Relaxed structures from a DFT study of an ordered monolayer of the phosphonic acid C7H9O3P (R-PO(OH)2 → RPO3H* + ½ H2, R = benzyl) on bare Ni(111)

They can include metastable forms, forms that only their symmetry keeps from distorting, and reference structures, such as a clean host or a free molecule. Many lattices were held, and may come from another functional. Learned potentials proposed many of the starting structures, and made any amorphous part.

A slab (14 C, 16 H, 32 Ni, 6 O and 2 P atoms, net moment 20.4 μB), relaxed in rev-vdW-DF2 with the first 16 atoms held:
70
Lattice="-9.8011 0 0 0 -4.244 0 0 0 36" pbc="T T F"
Ni -7.351 -2.829 1
Ni -4.901 -2.829 1
Ni -2.45 -2.829 1
Ni 0 -2.829 1
Ni -8.576 -0.707 1
Ni -6.126 -0.707 1
Ni -3.675 -0.707 1
Ni -1.225 -0.707 1
Ni -8.576 -3.537 3.001
Ni -6.126 -3.537 3.001
Ni -3.675 -3.537 3.001
Ni -1.225 -3.537 3.001
Ni -7.351 -1.415 3.001
Ni -4.901 -1.415 3.001
Ni -2.45 -1.415 3.001
Ni 0 -1.415 3.001
Ni -9.79 -4.243 5.031
Ni -4.888 -4.241 5.036
Ni -6.124 -2.127 5.001
Ni -1.226 -2.128 5
Ni -7.36 -0.012 5.01
Ni -2.462 -0.011 5.011
Ni -8.593 -2.116 5.053
Ni -3.694 -2.114 5.054
Ni -7.351 -2.834 6.958
Ni -2.454 -2.831 6.961
Ni -6.122 -0.714 6.963
Ni -1.224 -0.715 6.961
Ni -4.918 -2.827 7.081
Ni -0.02 -2.832 7.076
Ni -8.543 -0.72 7.14
Ni -3.643 -0.715 7.151
O -0.477 -3.106 8.944
O -5.359 -3.067 8.956
O -8.459 -0.66 9.141
O -3.545 -0.627 9.157
P -9.277 -3.807 9.879
P -4.364 -3.772 9.894
H -8.212 -1.911 9.931
H -3.302 -1.874 9.95
O -8.259 -2.774 10.501
O -3.348 -2.739 10.521
H -5.509 -1.278 11.035
H -0.614 -1.314 11.023
H -1.412 -3.984 11.17
H -6.308 -3.948 11.177
C -0.438 -0.251 11.261
C -5.334 -0.215 11.274
H -8.05 -1.458 12.441
H -3.152 -1.424 12.465
C -9.693 -0.069 12.657
C -4.795 -0.034 12.673
C -8.569 -0.772 13.115
C -3.675 -0.738 13.136
H -6.352 -2.885 13.213
H -1.444 -2.917 13.201
C -0.563 -3.466 13.547
C -5.472 -3.433 13.562
C -8.144 -0.64 14.436
C -3.254 -0.607 14.459
H -7.274 -1.202 14.78
H -2.385 -1.168 14.806
C -5.057 -3.309 14.888
C -0.144 -3.342 14.871
C -8.834 -4.054 15.321
C -3.946 -4.02 15.342
H -0.687 -2.682 15.553
H -5.601 -2.648 15.568
H -8.5 -3.957 16.358
H -3.615 -3.922 16.379

A slab (14 C, 16 H, 32 Ni, 6 O and 2 P atoms, net moment 20.7 μB), relaxed in rev-vdW-DF2 with the first 16 atoms held:
70
Lattice="-1.2251 6.366 0 -6.1257 -2.122 0 0 0 36" pbc="T T F"
Ni -6.126 -0.707 1
Ni -3.675 -0.707 1
Ni -4.901 1.415 1
Ni -2.45 1.415 1
Ni -6.126 3.537 1
Ni -3.675 3.537 1
Ni -1.225 3.537 1
Ni -2.45 5.659 1
Ni -4.901 -1.415 3.001
Ni -6.126 0.707 3.001
Ni -3.675 0.707 3.001
Ni -1.225 0.707 3.001
Ni -4.901 2.829 3.001
Ni -2.45 2.829 3.001
Ni -3.675 4.951 3.001
Ni -1.225 4.951 3.001
Ni -4.896 -0.023 5.036
Ni -0.003 0.002 4.986
Ni -6.134 2.113 5.01
Ni -3.674 2.118 4.986
Ni -4.88 4.249 5.037
Ni -2.44 4.234 5.033
Ni -2.46 0.01 5.051
Ni -1.219 2.123 5.064
Ni -4.916 1.393 6.945
Ni -6.131 3.527 6.951
Ni -3.691 3.515 7.024
Ni -2.449 5.648 6.966
Ni -6.138 -0.741 7.053
Ni -3.648 -0.727 7.143
Ni -2.483 1.415 7.052
Ni -1.177 3.563 7.135
O -3.353 2.464 8.697
O -6.142 -1.361 8.906
O -3.638 -0.863 9.168
O -1.114 3.562 9.195
P -2.453 3.087 9.811
P -5.02 -0.944 9.871
H -3.816 4.845 9.906
H -6.064 0.958 9.969
O -5.335 0.46 10.52
H -1.716 0.986 10.534
O -3.168 4.286 10.512
H -5.89 3.255 10.672
C -2.294 1.78 11.039
H -3.327 1.385 11.088
C -6.267 4.166 11.169
H -1.227 6.117 11.31
H -1.585 4.188 12.318
C -1.796 2.04 12.444
H -4.779 2.356 12.46
C -5.611 4.345 12.517
H -1.929 -0.068 12.918
H -5.13 -0.027 12.91
C -1.503 3.308 12.957
C -4.913 3.259 13.061
C -4.573 -0.879 13.305
C -1.701 0.932 13.301
C -1.153 3.47 14.299
C -4.431 3.297 14.367
C -4.09 -0.841 14.614
C -1.353 1.094 14.641
H -0.941 4.472 14.679
H -3.89 2.438 14.768
C -1.088 2.367 15.148
H -4.256 0.054 15.217
C -4.634 4.433 15.152
H -1.288 0.216 15.288
H -0.819 2.496 16.2
H -4.259 4.467 16.178

A slab (14 C, 16 H, 32 Ni, 6 O and 2 P atoms, net moment 20.7 μB), relaxed in rev-vdW-DF2 with the first 16 atoms held:
70
Lattice="-1.2251 6.366 0 -6.1257 -2.122 0 0 0 36" pbc="T T F"
Ni -6.126 -0.707 1
Ni -3.675 -0.707 1
Ni -4.901 1.415 1
Ni -2.45 1.415 1
Ni -6.126 3.537 1
Ni -3.675 3.537 1
Ni -1.225 3.537 1
Ni -2.45 5.659 1
Ni -4.901 -1.415 3.001
Ni -6.126 0.707 3.001
Ni -3.675 0.707 3.001
Ni -1.225 0.707 3.001
Ni -4.901 2.829 3.001
Ni -2.45 2.829 3.001
Ni -3.675 4.951 3.001
Ni -1.225 4.951 3.001
Ni -4.896 -0.021 5.039
Ni -2.461 -0.001 5.031
Ni -0.003 0.001 4.988
Ni -6.135 2.115 5.015
Ni -3.677 2.121 4.987
Ni -4.884 4.25 5.043
Ni -2.443 4.229 5.036
Ni -1.215 2.126 5.052
Ni -4.907 1.398 6.953
Ni -2.47 1.41 6.991
Ni -6.134 3.53 6.957
Ni -3.689 3.512 7.045
Ni -2.452 5.648 6.961
Ni -6.141 -0.736 7.055
Ni -1.192 3.554 7.144
Ni -3.65 -0.71 7.154
O -3.557 2.733 8.833
O -6.153 -1.312 8.909
O -3.663 -0.748 9.176
O -1.18 3.615 9.17
P -5.043 -0.864 9.877
P -2.532 3.273 9.857
H -6.125 1.019 9.966
H -3.772 5.069 9.987
O -5.401 0.53 10.526
H -1.795 1.172 10.561
O -3.081 4.561 10.574
H -5.86 3.346 10.681
H -3.403 1.558 11.131
C -2.373 1.959 11.082
C -6.272 4.245 11.174
H -1.229 6.167 11.292
H -1.66 4.333 12.436
C -1.864 2.181 12.49
H -4.839 2.436 12.517
C -5.647 4.437 12.535
H -5.161 0.072 12.899
H -1.984 0.058 12.895
C -1.573 3.432 13.044
C -4.973 3.348 13.105
C -4.617 -0.78 13.311
C -1.762 1.046 13.311
C -4.512 3.395 14.418
C -1.221 3.551 14.391
C -4.154 -0.733 14.626
C -1.414 1.165 14.655
H -3.985 2.534 14.837
H -1.007 4.54 14.801
H -4.324 0.168 15.219
C -1.152 2.422 15.204
C -4.719 4.54 15.188
H -1.345 0.266 15.273
H -4.358 4.583 16.219
H -0.881 2.517 16.259

A slab (14 C, 16 H, 40 Ni, 6 O and 2 P atoms, net moment 25.9 μB), relaxed in rev-vdW-DF2 with the first 20 atoms held:
78
Lattice="1.2251 10.61 0 -4.9006 0 0 0 0 36" pbc="T T F"
Ni -2.45 1.415 1
Ni 0 1.415 1
Ni -3.675 3.537 1
Ni -1.225 3.537 1
Ni -2.45 5.659 1
Ni 0 5.659 1
Ni -3.675 7.781 1
Ni -1.225 7.781 1
Ni -2.45 9.903 1
Ni 0 9.903 1
Ni -3.675 0.707 3.001
Ni -1.225 0.707 3.001
Ni -2.45 2.829 3.001
Ni 0 2.829 3.001
Ni -3.675 4.951 3.001
Ni -1.225 4.951 3.001
Ni -2.45 7.073 3.001
Ni 0 7.073 3.001
Ni -3.675 9.195 3.001
Ni -1.225 9.195 3.001
Ni -2.455 0.006 4.999
Ni -1.227 2.111 5.027
Ni 0.006 4.229 5.024
Ni -1.232 6.338 5.017
Ni -2.463 8.472 4.998
Ni -0.002 8.468 4.991
Ni 1.224 10.608 4.985
Ni -3.672 2.124 5.053
Ni -2.469 4.248 5.075
Ni -3.669 6.362 5.05
Ni -1.234 7.778 6.947
Ni -2.441 9.874 6.945
Ni -0.018 9.876 6.937
Ni 0.004 1.354 7.019
Ni -1.224 3.525 6.974
Ni 0.001 5.644 6.99
Ni -2.428 1.372 7.074
Ni -3.687 3.529 7.142
Ni -3.703 7.821 7.077
Ni -2.433 5.666 7.154
O -3.835 8.139 9.031
O -2.392 1.236 9.139
O -3.841 3.365 9.115
O -2.349 6.034 9.145
O 0.056 0.995 9.163
H -0.947 1.229 9.333
H -0.861 6.112 9.543
P -3.654 1.958 9.65
O 0.112 5.835 9.705
P -3.551 6.811 9.738
H -1.739 8.956 10.052
H -2.127 4.05 10.657
H 0.068 10.371 10.936
C -1.467 8.875 11.11
C -3.736 1.9 11.448
C -3.246 7.057 11.499
C -0.456 9.7 11.618
H -3.726 0.828 11.715
H 0.165 2.293 11.714
C -1.954 3.724 11.688
H -3.102 6.044 11.915
H 0.7 7.426 11.913
C -2.12 7.96 11.946
H -0.461 5.232 12.03
C -2.668 2.641 12.219
C -1.015 4.403 12.473
C -0.098 9.641 12.964
C -1.735 7.894 13.297
H 0.694 10.288 13.352
C -2.408 2.246 13.541
C -0.77 4.01 13.788
C -0.741 8.73 13.807
H -2.952 1.394 13.96
H -2.229 7.171 13.954
C -1.47 2.922 14.321
H -0.025 4.536 14.39
H -0.46 8.66 14.861
H -1.28 2.594 15.346

A slab (14 C, 16 H, 40 Ni, 6 O and 2 P atoms, net moment 25.9 μB), relaxed in rev-vdW-DF2 with the first 20 atoms held:
78
Lattice="1.2251 10.61 0 -4.9006 0 0 0 0 36" pbc="T T F"
Ni -2.45 1.415 1
Ni 0 1.415 1
Ni -3.675 3.537 1
Ni -1.225 3.537 1
Ni -2.45 5.659 1
Ni 0 5.659 1
Ni -3.675 7.781 1
Ni -1.225 7.781 1
Ni -2.45 9.903 1
Ni 0 9.903 1
Ni -3.675 0.707 3.001
Ni -1.225 0.707 3.001
Ni -2.45 2.829 3.001
Ni 0 2.829 3.001
Ni -3.675 4.951 3.001
Ni -1.225 4.951 3.001
Ni -2.45 7.073 3.001
Ni 0 7.073 3.001
Ni -3.675 9.195 3.001
Ni -1.225 9.195 3.001
Ni -3.695 2.116 5.04
Ni -1.225 2.102 5.005
Ni -2.453 4.226 4.995
Ni 0.008 4.231 5
Ni -3.674 6.377 5.006
Ni -1.22 6.365 4.991
Ni -2.452 8.477 5.035
Ni -1.226 10.59 5.017
Ni -0.02 0.004 5.08
Ni 0.005 8.491 5.066
Ni -2.472 1.403 6.949
Ni -2.431 5.632 6.943
Ni -1.221 3.53 6.953
Ni 0.003 5.63 6.954
Ni -1.221 7.725 7.039
Ni -2.461 9.898 6.982
Ni -3.646 3.562 7.072
Ni -3.655 7.744 7.09
Ni -0.021 1.419 7.153
Ni -0.031 9.908 7.162
O -3.6 3.872 9.006
O -0.28 1.815 9.089
O -3.626 7.695 9.149
O -1.174 7.403 9.182
O -0.227 9.801 9.163
H -2.171 7.629 9.366
H -2.001 1.762 9.705
P 0.003 8.389 9.675
P -4.089 2.651 9.797
O -2.857 1.741 10.227
H -3.306 10.417 10.867
H -0.755 3.889 11.02
H -3.208 5.366 10.97
C 0.044 3.195 11.343
C -0.08 8.252 11.469
H -0.046 7.164 11.66
H -1.094 8.599 11.745
H -0.46 2.322 11.79
C -3.187 10.036 11.887
C -3.158 4.966 11.99
C -3.932 3.848 12.336
C 0.955 8.943 12.324
H -2.876 0.852 12.375
C -3.479 0.022 12.745
H -1.722 6.426 12.659
C -2.309 5.549 12.932
C -3.845 3.342 13.639
C -3.76 8.468 13.632
H -4.456 2.48 13.919
H 0.56 7.607 13.977
C -2.08 10.155 14.044
C -2.215 5.029 14.225
C -2.837 9.067 14.487
C -2.99 3.924 14.578
H -2.565 0.008 14.702
H -1.538 5.485 14.952
H -2.702 8.676 15.499
H -2.933 3.511 15.588

A slab (14 C, 16 H, 40 Ni, 6 O and 2 P atoms, net moment 25.3 μB), relaxed in rev-vdW-DF2 with the first 20 atoms held:
78
Lattice="-12.2514 0 0 0 -4.244 0 0 0 36" pbc="T T F"
Ni -9.801 -2.829 1
Ni -7.351 -2.829 1
Ni -4.901 -2.829 1
Ni -2.45 -2.829 1
Ni 0 -2.829 1
Ni -11.026 -0.707 1
Ni -8.576 -0.707 1
Ni -6.126 -0.707 1
Ni -3.675 -0.707 1
Ni -1.225 -0.707 1
Ni -11.026 -3.537 3.001
Ni -8.576 -3.537 3.001
Ni -6.126 -3.537 3.001
Ni -3.675 -3.537 3.001
Ni -1.225 -3.537 3.001
Ni -9.801 -1.415 3.001
Ni -7.351 -1.415 3.001
Ni -4.901 -1.415 3.001
Ni -2.45 -1.415 3.001
Ni 0 -1.415 3.001
Ni -9.79 -4.24 5.022
Ni -7.368 -4.229 5.05
Ni -4.897 -4.238 4.989
Ni -2.435 -4.227 5.044
Ni -0.009 -4.243 5.014
Ni -11.025 -2.118 4.993
Ni -8.562 -2.107 5.047
Ni -6.131 -2.121 5.004
Ni -3.665 -2.115 5.015
Ni -1.242 -2.105 5.058
Ni -12.224 -2.819 6.969
Ni -9.813 -2.817 6.984
Ni -4.893 -2.817 6.977
Ni -11.021 -0.698 6.983
Ni -6.095 -0.699 6.954
Ni -3.686 -0.692 6.976
Ni -7.312 -2.823 7.094
Ni -2.471 -2.806 7.11
Ni -8.596 -0.691 7.133
Ni -1.19 -0.695 7.117
O -2.837 -3 9.029
O -6.98 -2.695 9.032
O -8.801 -0.876 9.077
O -1.038 -0.591 9.08
H -6.621 -3.929 9.803
P -1.768 -3.712 9.869
H -0.705 -1.82 9.861
P -7.685 -1.579 9.857
O -6.573 -0.567 10.342
O -0.675 -2.704 10.4
H -3.296 -0.912 10.922
H -8.994 -3.177 10.966
C -8.328 -2.379 11.339
C -2.507 -0.249 11.319
H -11.001 -2.014 11.559
H -1.725 -0.907 11.732
H -7.464 -2.877 11.809
H -5.105 -3.932 11.871
C -10.448 -1.456 12.319
C -9.05 -1.509 12.332
C -3.044 -3.591 12.401
C -4.424 -3.431 12.565
H -1.096 -3.08 13.188
C -2.177 -2.972 13.313
C -8.352 -0.809 13.327
H -7.258 -0.833 13.336
H -12.228 -0.737 13.299
C -11.135 -0.742 13.302
C -4.927 -2.686 13.634
H -6.008 -2.592 13.767
C -10.437 -0.06 14.3
C -9.04 -0.089 14.304
C -2.68 -2.22 14.376
C -4.06 -2.079 14.544
H -8.484 -3.792 15.074
H -10.976 -3.742 15.066
H -1.992 -1.741 15.077
H -4.455 -1.49 15.375

A slab (14 C, 16 H, 40 Ni, 6 O and 2 P atoms, net moment 25.9 μB), relaxed in rev-vdW-DF2 with the first 20 atoms held:
78
Lattice="1.2251 10.61 0 -4.9006 0 0 0 0 36" pbc="T T F"
Ni -2.45 1.415 1
Ni 0 1.415 1
Ni -3.675 3.537 1
Ni -1.225 3.537 1
Ni -2.45 5.659 1
Ni 0 5.659 1
Ni -3.675 7.781 1
Ni -1.225 7.781 1
Ni -2.45 9.903 1
Ni 0 9.903 1
Ni -3.675 0.707 3.001
Ni -1.225 0.707 3.001
Ni -2.45 2.829 3.001
Ni 0 2.829 3.001
Ni -3.675 4.951 3.001
Ni -1.225 4.951 3.001
Ni -2.45 7.073 3.001
Ni 0 7.073 3.001
Ni -3.675 9.195 3.001
Ni -1.225 9.195 3.001
Ni -3.68 2.099 5.039
Ni -1.236 2.111 4.989
Ni -0.001 4.244 4.997
Ni -2.453 4.255 5.01
Ni -3.671 6.353 5.029
Ni -2.433 8.482 5.049
Ni -0.005 8.486 5.029
Ni -3.676 10.596 5.002
Ni -1.246 10.598 5.017
Ni -1.223 6.368 5.064
Ni -1.231 3.533 6.95
Ni -2.482 1.437 7.036
Ni 0.006 1.451 7.005
Ni -3.668 3.521 6.972
Ni -3.661 7.753 6.961
Ni -0.019 9.885 6.955
Ni -2.44 5.629 7.103
Ni 0.022 5.602 7.051
Ni -1.197 7.778 7.132
Ni -2.476 9.88 7.103
O -1.143 0.742 8.521
O -2.794 9.9 9.068
O 0.059 5.39 9.181
O -0.932 7.761 9.17
O -2.392 5.655 9.337
H -3.845 5.609 9.387
P -0.301 0.052 9.656
P -1.098 6.35 9.749
H -1.535 3.197 10.008
H -0.466 8.998 9.983
H -4.088 2.043 10.128
O -0.041 9.768 10.514
C -4.601 1.318 10.786
C -1.622 2.934 11.069
H -2.539 8.473 11.116
H -3.823 0.84 11.406
H -3.258 4.293 11.408
C -0.754 6.359 11.522
C -0.759 1.981 11.625
H 0.229 6.867 11.608
H -0.587 5.302 11.792
C -2.598 3.547 11.858
C -2.563 8.062 12.131
C -1.741 6.983 12.477
H 0.788 9.413 12.773
C -0.892 1.659 12.983
C -3.439 8.611 13.076
C -2.731 3.214 13.206
H -0.205 0.937 13.432
C -1.874 2.265 13.768
H -3.5 3.695 13.815
C -1.803 6.476 13.783
H -1.165 5.63 14.058
C -3.493 8.1 14.372
C -2.668 7.029 14.726
H -1.963 2.001 14.825
H 0.709 8.523 15.098
H -2.704 6.617 15.737

A slab (7 C, 8 H, 24 Ni, 3 O and 1 P atoms, net moment 15.6 μB), relaxed in rev-vdW-DF2 with the first 12 atoms held:
43
Lattice="-1.2251 6.366 0 -4.9006 0 0 0 0 36" pbc="T T F"
Ni -4.901 1.415 1
Ni -2.45 1.415 1
Ni -3.675 3.537 1
Ni -1.225 3.537 1
Ni -4.901 5.659 1
Ni -2.45 5.659 1
Ni -3.675 0.707 3.001
Ni -1.225 0.707 3.001
Ni -4.901 2.829 3.001
Ni -2.45 2.829 3.001
Ni -3.675 4.951 3.001
Ni -1.225 4.951 3.001
Ni -3.682 2.106 5.022
Ni -1.213 2.11 5.023
Ni -4.903 4.243 4.988
Ni -2.45 4.25 5.023
Ni -3.673 6.359 5.019
Ni -1.239 6.365 5.055
Ni -2.44 1.428 6.983
Ni -3.682 3.525 6.974
Ni -1.218 3.533 6.98
Ni -4.908 5.633 6.976
Ni -4.878 1.418 7.14
Ni -2.478 5.621 7.118
O -2.746 5.638 9.061
O -4.787 1.274 9.153
H -3.278 1.368 9.557
O -2.304 1.668 9.636
P -1.14 0.588 9.745
H -5.734 4.638 10.085
H -3.947 3.158 10.91
C -5.38 4.751 11.114
C -0.896 0.324 11.511
C -4.387 3.89 11.59
C -5.919 5.746 11.943
H -3.096 6.33 11.891
H -0.742 1.327 11.95
C -3.937 3.986 12.908
H -3.152 3.317 13.272
C -5.443 5.847 13.262
C -4.472 4.969 13.746
H -4.624 0.258 13.918
H -4.119 5.065 14.776

A slab (7 C, 8 H, 24 Ni, 3 O and 1 P atoms, net moment 15.6 μB), relaxed in rev-vdW-DF2 with the first 12 atoms held:
43
Lattice="-1.2251 6.366 0 -4.9006 0 0 0 0 36" pbc="T T F"
Ni -4.901 1.415 1
Ni -2.45 1.415 1
Ni -3.675 3.537 1
Ni -1.225 3.537 1
Ni -4.901 5.659 1
Ni -2.45 5.659 1
Ni -3.675 0.707 3.001
Ni -1.225 0.707 3.001
Ni -4.901 2.829 3.001
Ni -2.45 2.829 3.001
Ni -3.675 4.951 3.001
Ni -1.225 4.951 3.001
Ni -2.451 0.005 5.021
Ni -3.674 2.115 5.019
Ni -4.908 4.228 5.021
Ni -2.439 4.232 5.023
Ni -1.228 6.364 4.989
Ni -1.24 2.12 5.052
Ni -4.912 1.388 6.975
Ni -3.668 3.55 6.983
Ni -4.912 5.647 6.974
Ni -2.448 5.655 6.98
Ni -2.482 1.376 7.114
Ni -1.205 3.539 7.134
O -2.75 1.392 9.055
O -1.108 3.389 9.142
H -4.498 3.481 9.556
O -3.525 3.785 9.644
P -2.36 2.705 9.741
H -0.809 0.422 10.012
H -5.147 5.288 10.786
C -0.455 0.505 11.043
C -2.097 2.429 11.502
C -5.586 5.995 11.49
C -0.996 1.47 11.905
H -3.069 2.072 11.891
H -1.929 3.426 11.947
C -5.137 6.047 12.81
C -0.52 1.527 13.226
H -4.352 5.366 13.151
C -4.448 0.636 13.68
H -0.927 2.282 13.907
H -4.094 0.699 14.712

A slab (7 C, 8 H, 24 Ni, 3 O and 1 P atoms, net moment 15.6 μB), relaxed in rev-vdW-DF2 with the first 12 atoms held:
43
Lattice="-1.2251 6.366 0 -4.9006 0 0 0 0 36" pbc="T T F"
Ni -4.901 1.415 1
Ni -2.45 1.415 1
Ni -3.675 3.537 1
Ni -1.225 3.537 1
Ni -4.901 5.659 1
Ni -2.45 5.659 1
Ni -3.675 0.707 3.001
Ni -1.225 0.707 3.001
Ni -4.901 2.829 3.001
Ni -2.45 2.829 3.001
Ni -3.675 4.951 3.001
Ni -1.225 4.951 3.001
Ni -3.663 2.105 5.027
Ni -1.24 2.107 5.023
Ni -4.901 4.236 4.995
Ni -2.452 4.25 5.019
Ni -1.227 6.354 5.011
Ni -3.664 6.365 5.059
Ni -4.904 1.417 6.967
Ni -3.685 3.528 6.984
Ni -1.216 3.516 6.984
Ni -4.894 5.631 6.983
Ni -2.424 5.625 7.104
Ni -2.471 1.419 7.168
O -2.107 5.658 9.022
O -2.542 1.275 9.179
H -4.092 1.355 9.68
P -1.324 0.542 9.794
O -5.047 1.599 9.927
H -1.827 3.99 10.877
H -3.886 5.749 11.355
C -1.779 0.038 11.471
C -1.421 4.443 11.787
H -2.106 0.941 12.013
H -4.937 2.832 12.128
C -1.899 5.693 12.216
C -5.315 3.787 12.5
C -1.345 6.265 13.369
H -0.485 0.871 13.716
C -4.778 4.361 13.656
C -5.246 5.603 14.088
H -3.982 3.852 14.205
H -4.828 6.064 14.987
